First-principles data

a free-standing GeO$_2$(110) thin film (rutile, P42/mnm, 6 cation layers) (2x1 cell, bare film, Hf-doped at 1 Ge sites, cell area 36 Å², dopants in the central layers) was studied in PBEsol on r2SCAN+rVV10 geometries (remark: not checked against measurements), where its solution energy (taking up monoclinic HfO2 and giving off rutile GeO2) equals 1.516 eV per Hf and its magnitude of the dopant-induced change in the vacuum potential step across the slab equals 0.04 eV.

a perovskite superlattice with CaTiO$_3$ and CaHfO$_3$ layered parallel to the (111) plane (1/1 cation-layer stacking, stress-free, P21/c symmetry, a$_{pc}$ ≤ b$_{pc}$ ≤ c$_{pc}$) was studied in r2SCAN+rVV10 (remark: this method missed its lab check), where its soft phonon frequency for polarization along a equals 154 cm^-1, its soft TO mode frequency for E ∥ b equals 188 cm^-1, its soft phonon frequency for polarization along c equals 188 cm^-1, its a-axis soft-mode contribution normalized to the a-axis ionic dielectric constant equals 0.38, its soft-mode fraction of the ionic dielectric constant along b equals 0.11 and its soft-mode dielectric strength normalised to the sum over all polar phonons (E ∥ c) equals 0.11.

BAs (F-43m) with Zn on 3.12% of the B sites (1.1×10²¹ cm⁻³) (periodic array of neutral dopants, at the undoped r2SCAN lattice, no spin-orbit coupling) was studied in HSE06 on r2SCAN geometries (remark: this method missed its lab check), where its calculated change in the gap between the host-like VBM and CBM on doping equals -0.204 eV.

Within r2SCAN, Re at the Σ3 (112)[1-10] symmetric tilt grain boundary in fcc Cu (one solute atom per 0.63 nm²) (remark: this method missed its lab check) is found to have an E$_{seg}$,min (from a bulk Cu substitutional site, negative if bound) of -0.15 eV.

Hf$_{0.5}$Zr$_{0.5}$O$_2$ in the tetragonal P42/nmc structure with Sc replacing 6.25% of the cations and Cl replacing 3.12% of the anions (0 GPa, Hf$_{15}$Zr$_{15}$Sc$_2$O$_{62}$Cl$_2$ quasirandom supercell, single configuration) was studied in HSE06 (remark: not checked against measurements; the tetragonal cell is distorted, and is tetragonal only on average), where its ε$_∞$ (mean) equals 4.52.

Within HSE06, an interstitial fluorine atom neighboring a molybdenum substitutional on indium in cubic In$_2$O$_3$ (charge +1, spin 1/2, on the In site with 6 O at a mean 2.19 Å, about C1 symmetry, nucleus: In with 6 O at 2.12 to 2.25 Å, 3.37 Å from the atom with the most spin) (remark: the isotropic part lacks core polarization) is found to have an A$_{iso}$(¹¹⁵In) of 100 MHz and a b(¹¹⁵In) (A∥ = a + 2b) of 2.40 MHz.

Within r2SCAN, an O atom (bonded to 5 Zn at 1.96 to 2.26 Å) in amorphous Ga-Zn oxide (Ga:Zn = 1:2) (defect-free, quenched sample 5) (remark: such values missed their lab check; a learned potential made the glass) is found to have a ¹⁷O quadrupole coupling constant (C_Q) of -1.48 MHz and a quadrupole asymmetry parameter η of 0.87.

Within r2SCAN+rVV10, SiMe3(NHSiMe3) adsorbed on hydroxylated wurtzite ZnO(0001), with 5.6 bridging OH per nm² (coverage 0.92 per nm², intact) (remark: the slab has an unscreened polarization field; a bond of the surface opens) is found to have a surface deformation energy of 0.18 eV, a molecular deformation energy on adsorption of 0.03 eV, an interaction energy (E$_{int}$) of the distorted fragments, adsorbate and surface of -1.22 eV and a nonlocal dispersion component of E$_{ads}$ of -0.56 eV.

Within HSE06, a phosphorus substitutional on germanium neighboring a hafnium substitutional on germanium in alpha-quartz GeO$_2$ (charge 0, spin 1/2, about C1 symmetry, nucleus: O with 2 Ge at 1.73 to 1.79 Å, 1.79 Å from the atom with the most spin, the lower in isotropic coupling's size of 2 such) (remark: this charge is never the stable one) is found to have a ¹⁷O principal hyperfine coupling constant (smallest in magnitude) of -27.2 MHz, an intermediate-magnitude principal value of the ¹⁷O hyperfine tensor of -28.4 MHz, a ¹⁷O principal hyperfine coupling constant (largest in magnitude) of -88.5 MHz and a core contribution to the ¹⁷O Fermi contact term of 16.4 MHz.

Within HSE06-D3(BJ)//r2SCAN+rVV10, the etch step (*O)3SiF + HCl(g) → (*O)2SiClF + *OH (HCl breaking the Si-O back bond; once the site has reacted with 1 HF) on bare α-quartz SiO2(0001), closed by siloxane bridges (1.44 nm² cell) (remark: r2SCAN+rVV10 missed its lab check on barriers) is found to have a barrier height ΔE‡ above the adsorbed pre-reaction complex of 1.42 eV, an E$_{TS}$ (relative to separated reactants) of 1.18 eV, an energy barrier for the reverse reaction of 0.36 eV and an overall energy barrier (largest rise from any state to a later one) of 1.42 eV.

an O vacancy near the SiO$_2$/Si(001) interface (model 3) (0.9 Å into the Si from interface 1, total charge 0, reaction: Si-Si + H2O → Si-OH + H-Si) was studied in HSE06 (remark: one path at one site in one model; the bonds that change differ from those named; the reactants have a lower arrangement; not checked against measurements), where its formation energy of the initial state from the neutral site and gas-phase H$_2$O equals 0.12 eV.

S replacing O near the interface of amorphous Al$_2$O$_3$ on a single MoS$_2$ layer (6.6 Å into the amorphous Al2O3 from interface 1, at a site bonded to 3 Al, Fermi level at the VBM of monolayer MoS2, against orthorhombic S8 and O2 molecules) was studied in HSE06+D3(BJ) (remark: one site in one model; includes a wider rearrangement of the stack; not checked against measurements), where its formation energy for a defect charge of +2 equals 2.22 eV.